Computed values

According to r2SCAN+rVV10, the iron interstitial (Fe_i) in 2H-MoSe2 has a net atomic charge of Fe from Bader analysis, defect charge state +2 of 1.04 e, a net atomic charge of Fe from Bader analysis, defect charge state +1 of 0.68 e, a net atomic charge of Fe from Bader analysis, defect charge state 0 of 0.56 e and a net atomic charge of Fe from Bader analysis, defect charge state -1 of 0.50 e. According to DFT-r2SCAN, Fe on Nb's site in ferroelectric LiNbO3 in R3c (remark: this charge state isn't settled) has a net atomic charge of Fe from Bader analysis, defect charge state +6 of 1.92 e, a net atomic charge of Fe from Bader analysis, defect charge state -4 of 1.60 e and a net atomic charge of Fe from Bader analysis, defect charge state -5 of 1.59 e.